One NO molecule in borophosphosilicate glass with three B and two P to 14 Si (modelled as Si28B6P4O75) (at one cell's bottleneck, in a ring of 5 Si, 1 B, 1 P and 7 O atoms, centred 2.21 Å from the nearest atom of the undisturbed glass, closest contact N to B 2.52 Å) was studied in PBE0-D3(BJ) on r²SCAN+rVV10 geometries (remark: not checked against measurements; the glass is a bond-switching model; the search can miss sites where the gas takes an electron or reacts), where its Ea for permeation (highest transition state on the easiest route through the glass vs. the free gas) equals 0.56 eV and its energy barrier for diffusion along the easiest path through the glass (highest point minus lowest-energy site) equals 0.81 eV.
Within r²SCAN+rVV10, one He atom in amorphous InGaZnO4 (at one cell's bottleneck, in a ring of 3 Ga, 1 Zn and 4 O atoms, centred 1.67 Å from the nearest atom of the undisturbed glass, closest contact He to O 2.05 Å) (remark: not checked against measurements; a learned potential made the glass) is found to have an Ea for permeation (highest transition state on the easiest route through the glass vs. the free gas) of 1.39 eV, an energy barrier for diffusion along the easiest path through the glass (highest point minus lowest-energy site) of 0.97 eV and a ZPVE contribution to the permeation energy barrier of 0.08 eV.
One NH3 molecule in porous OSG (SiCOH) with CH3/Si = 2/3 (Si27C18O45H54 cell) (diffusion bottleneck in a single cell, its center 2.69 Å from the closest atom of the guest-free glass, closest contact d(H–O) = 2.36 Å) was studied in PBE0-D3(BJ) on r²SCAN+rVV10 geometries (remark: not checked against measurements; the glass is a bond-switching model; the top is approximate, as no saddle converged), where its Ea for permeation (highest transition state on the easiest route through the glass vs. the free gas) equals -0.27 eV and its energy barrier for diffusion along the easiest path through the glass (highest point minus lowest-energy site) equals 0.13 eV.
Within rev-vdW-DF2 on r²SCAN+rVV10 geometries, one H2O molecule in SiO2 (amorphous, Si:OH = 6:1, model formula Si36O75H6) (at one supercell's bottleneck, ringed by 7 Si and 7 O atoms and centred 2.25 Å from the nearest atom of the empty host, with a closest H–O contact of 1.62 Å) (remark: not checked against measurements; the glass is a bond-switching model; a lower path may be missing) is found to have an Ea for permeation (highest transition state on the easiest route through the glass vs. the free gas) of 0.41 eV and an energy barrier for diffusion along the easiest path through the glass (highest point minus lowest-energy site) of 1.23 eV.
One Xe atom in SiOCN (amorphous, 11 at% H, model formula Si40O40N18C10H14) (in the ring of 9 Si, 2 C, 4 N and 3 O atoms forming one cell's bottleneck, centered 1.67 Å from the closest atom of the undeformed glass, with a closest contact of 2.48 Å between Xe and H) was studied in r²SCAN+rVV10 (remark: not checked against measurements; the glass is a bond-switching model), where its Ea for permeation (highest transition state on the easiest route through the glass vs. the free gas) equals 2.58 eV, its energy barrier for diffusion along the easiest path through the glass (highest point minus lowest-energy site) equals 2.99 eV and its ZPVE contribution to the permeation energy barrier equals 0.02 eV.
Within r²SCAN+rVV10, one CO2 molecule in non-crystalline SiCN hydrogenated to 39 at.% H (cell formula Si36N22C28H54) (at the bottleneck of one simulation cell, in a ring of 13 Si, 10 C and 3 N atoms, centered 1.98 Å from the nearest atom of the unperturbed glass, shortest contact O–H 2.27 Å) (remark: not checked against measurements; the glass is a bond-switching model; for the intact gas, which may also react with the glass) is found to have an Ea for permeation (highest transition state on the easiest route through the glass vs. the free gas) of 0.18 eV, an energy barrier for diffusion along the easiest path through the glass (highest point minus lowest-energy site) of 0.66 eV and a ZPVE contribution to the permeation energy barrier of 0.03 eV.
Within r²SCAN on r²SCAN+rVV10 geometries, one NO molecule in fluorosilicate glass (SiOF) with 7 atomic percent fluorine (model composition Si36F8O68) (diffusion bottleneck in a single cell, its center 2.49 Å from the closest atom of the guest-free glass, closest contact d(N–F) = 2.58 Å) (remark: not checked against measurements; the glass is a bond-switching model; the search can miss sites where the gas takes an electron or reacts) is found to have an Ea for permeation (highest transition state on the easiest route through the glass vs. the free gas) of 0.22 eV and an energy barrier for diffusion along the easiest path through the glass (highest point minus lowest-energy site) of 0.36 eV.
One Ar atom in a-Si:H supercell of composition H12Si108 (hydrogen atomic fraction 10%) (one cell's permeation bottleneck, inside a ring of 11 Si, center 1.8 Å from the nearest original glass atom position, tightest contact 2.40 Å from Ar to H) was studied in r²SCAN+rVV10 (remark: not checked against measurements; a learned potential made the glass; bonds of the glass change), where its Ea for permeation (highest transition state on the easiest route through the glass vs. the free gas) equals 4.20 eV, its energy barrier for diffusion along the easiest path through the glass (highest point minus lowest-energy site) equals 4.43 eV and its ZPVE contribution to the permeation energy barrier equals 0.03 eV.
Within r²SCAN on r²SCAN+rVV10 geometries, one H2 molecule in Si42C10O64 model of amorphous silicon oxycarbide containing 9 at.% carbon and no hydrogen (remark: not checked against measurements; the glass is a bond-switching model) is found to have a median of ETS − E_gas for permeation over 5 cells (TS: highest point of the easiest path through the glass, gas: free-gas reference state) of 0.22 eV and a migration barrier from the lowest-energy site to the highest saddle point on the most favorable path through the glass, median across 5 simulation cells of 0.26 eV.
Within r²SCAN on r²SCAN+rVV10 geometries, one Xe atom in a-SiN:H with 20 at.% H (Si44N62H26 model) (passing through the bottleneck of one cell (ring of 9 Si and 9 N), centred 1.68 Å from the nearest atom of the undeformed glass, tightest contact Xe to H at 2.42 Å) (remark: not checked against measurements; the glass is a bond-switching model) is found to have an Ea for permeation (highest transition state on the easiest route through the glass vs. the free gas) of 3.62 eV and an energy barrier for diffusion along the easiest path through the glass (highest point minus lowest-energy site) of 3.72 eV.
One CO2 molecule in phosphosilicate glass with one P to eight Si (modelled as Si32P4O74) (at one cell's bottleneck, in a ring of 8 Si, 2 P and 10 O atoms, centred 2.21 Å from the nearest atom of the undisturbed glass, closest contact C to O 2.60 Å) was studied in rev-vdW-DF2 on r²SCAN+rVV10 geometries (remark: not checked against measurements; the glass is a bond-switching model), where its Ea for permeation (highest transition state on the easiest route through the glass vs. the free gas) equals 0.70 eV and its energy barrier for diffusion along the easiest path through the glass (highest point minus lowest-energy site) equals 1.01 eV.
Within rev-vdW-DF2 on r²SCAN+rVV10 geometries, one Xe atom in densified amorphous SiO2 (at one cell's bottleneck, in a ring of 9 Si and 9 O atoms, centred 1.64 Å from the nearest atom of the undisturbed glass, closest contact Xe to O 2.68 Å) (remark: not checked against measurements; the glass is a bond-switching model) is found to have an Ea for permeation (highest transition state on the easiest route through the glass vs. the free gas) of 4.46 eV and an energy barrier for diffusion along the easiest path through the glass (highest point minus lowest-energy site) of 3.58 eV.
Within PBE0-D3(BJ) on r²SCAN+rVV10 geometries, one H2 molecule in amorphous carbon-doped silicon oxide (SiCOH) with a methyl/Si molar ratio of one third (represented by Si30C10O55H30) (passing through one cell's bottleneck ring (13 Si, 13 O), centered 1.55 Å from the nearest glass atom before insertion, nearest contact H···H = 2.10 Å) (remark: not checked against measurements; the glass is a bond-switching model) is found to have an Ea for permeation (highest transition state on the easiest route through the glass vs. the free gas) of 0.19 eV and an energy barrier for diffusion along the easiest path through the glass (highest point minus lowest-energy site) of 0.32 eV.
One Ar atom in organosilicate glass (SiCOH) with 25% of the bridging O atoms replaced by CH2 (Si32C16O48H32 supercell) (at the bottleneck of one simulation cell, in a ring of 11 Si, 3 C and 8 O atoms, centered 0.89 Å from the nearest atom of the unperturbed glass, shortest contact Ar–H 2.37 Å) was studied in rev-vdW-DF2 on r²SCAN+rVV10 geometries (remark: not checked against measurements; the glass is a bond-switching model), where its Ea for permeation (highest transition state on the easiest route through the glass vs. the free gas) equals 1.18 eV and its energy barrier for diffusion along the easiest path through the glass (highest point minus lowest-energy site) equals 1.41 eV.
One CO molecule in a-C:H (36 at.% H, C96H54) (one cell's permeation bottleneck, inside a ring of 23 C, center 1.57 Å from the nearest original glass atom position, tightest contact 2.06 Å from O to H) was studied in r²SCAN on r²SCAN+rVV10 geometries (remark: not checked against measurements; the glass is a bond-switching model; for the intact gas, which may also react with the glass), where its Ea for permeation (highest transition state on the easiest route through the glass vs. the free gas) equals 1.94 eV and its energy barrier for diffusion along the easiest path through the glass (highest point minus lowest-energy site) equals 1.47 eV.
Within PBE0-D3(BJ) on r²SCAN+rVV10 geometries, one Ne atom in Si4O5N2 in the amorphous state (at the bottleneck of one simulation cell, within a ring of 6 Si, 3 N and 3 O, centered 2.05 Å from the nearest atom of the unperturbed glass, shortest contact Ne···O 2.38 Å) (remark: not checked against measurements; a learned potential made the glass; the top is approximate, as no saddle converged) is found to have an Ea for permeation (highest transition state on the easiest route through the glass vs. the free gas) of 0.64 eV and an energy barrier for diffusion along the easiest path through the glass (highest point minus lowest-energy site) of 0.74 eV.
Within r²SCAN on r²SCAN+rVV10 geometries, one H2 molecule in TiO2 in the amorphous state (at one supercell's bottleneck, ringed by 5 Ti and 5 O atoms and centred 1.11 Å from the nearest atom of the empty host, with a closest H–O contact of 1.98 Å) (remark: not checked against measurements; a learned potential made the glass; for the intact gas, which may also react with the glass) is found to have an Ea for permeation (highest transition state on the easiest route through the glass vs. the free gas) of 1.57 eV and an energy barrier for diffusion along the easiest path through the glass (highest point minus lowest-energy site) of 1.27 eV.
Within r²SCAN on r²SCAN+rVV10 geometries, one HF molecule in low-k organosilicate glass (SiCOH) with a 1:1 CH3:Si ratio (Si22C22O33H66 supercell) (diffusion bottleneck in a single cell, its center 1.2 Å from the closest atom of the guest-free glass, closest contact d(H–O) = 1.58 Å) (remark: not checked against measurements; the glass is a bond-switching model; one of the path's saddles is unconfirmed, so the barrier may be too low; a lower path may be missing) is found to have an Ea for permeation (highest transition state on the easiest route through the glass vs. the free gas) of -0.11 eV and an energy barrier for diffusion along the easiest path through the glass (highest point minus lowest-energy site) of 0.33 eV.
One N2 molecule in HfSiO4 in the amorphous state (at the bottleneck of one simulation cell, within a ring of 2 Hf, 6 Si and 8 O, centered 1.5 Å from the nearest atom of the unperturbed glass, shortest contact N···O 2.46 Å) was studied in r²SCAN+rVV10 (remark: not checked against measurements; a learned potential made the glass; bonds of the glass change), where its Ea for permeation (highest transition state on the easiest route through the glass vs. the free gas) equals 1.10 eV, its energy barrier for diffusion along the easiest path through the glass (highest point minus lowest-energy site) equals 1.47 eV and its ZPVE contribution to the permeation energy barrier equals 0.05 eV.
One He atom in ZrO2 in the amorphous state (at one supercell's bottleneck, ringed by 4 Zr and 4 O atoms and centred 1.54 Å from the nearest atom of the empty host, with a closest He–O contact of 1.93 Å) was studied in r²SCAN on r²SCAN+rVV10 geometries (remark: not checked against measurements; a learned potential made the glass; bonds of the glass change), where its Ea for permeation (highest transition state on the easiest route through the glass vs. the free gas) equals 2.35 eV and its energy barrier for diffusion along the easiest path through the glass (highest point minus lowest-energy site) equals 2.11 eV.
One He atom in SiBCN (amorphous, 8 at% H, model formula Si28B24N54C8H10) (at the bottleneck of one simulation cell, within a ring of 4 Si, 3 B and 7 N, centered 2.01 Å from the nearest atom of the unperturbed glass, shortest contact He···N 2.16 Å) was studied in r²SCAN+rVV10 (remark: not checked against measurements; the glass is a bond-switching model), where its Ea for permeation (highest transition state on the easiest route through the glass vs. the free gas) equals 0.86 eV, its energy barrier for diffusion along the easiest path through the glass (highest point minus lowest-energy site) equals 0.91 eV and its ZPVE contribution to the permeation energy barrier equals 0.07 eV.
Within PBE0-D3(BJ) on r²SCAN+rVV10 geometries, one Kr atom in Al2O3 in the amorphous state (at one supercell's bottleneck, ringed by 5 Al and 5 O atoms and centred 1.22 Å from the nearest atom of the empty host, with a closest Kr–O contact of 2.44 Å) (remark: not checked against measurements; a learned potential made the glass; bonds of the glass change) is found to have an Ea for permeation (highest transition state on the easiest route through the glass vs. the free gas) of 5.40 eV and an energy barrier for diffusion along the easiest path through the glass (highest point minus lowest-energy site) of 3.26 eV.
One He atom in Ga2O3 in the amorphous state (at one supercell's bottleneck, ringed by 5 Ga and 5 O atoms and centred 1.7 Å from the nearest atom of the empty host, with a closest He–O contact of 1.98 Å) was studied in PBE0-D3(BJ) on r²SCAN+rVV10 geometries (remark: not checked against measurements; a learned potential made the glass), where its Ea for permeation (highest transition state on the easiest route through the glass vs. the free gas) equals 1.18 eV and its energy barrier for diffusion along the easiest path through the glass (highest point minus lowest-energy site) equals 0.99 eV.
One He atom in Zr2Al2O7 in the amorphous state was studied in rev-vdW-DF2 on r²SCAN+rVV10 geometries (remark: not checked against measurements; a learned potential made the glass), where its median of ETS − E_gas for permeation over 5 cells (TS: highest point of the easiest path through the glass, gas: free-gas reference state) equals 2.00 eV and its migration barrier from the lowest-energy site to the highest saddle point on the most favorable path through the glass, median across 5 simulation cells equals 1.74 eV.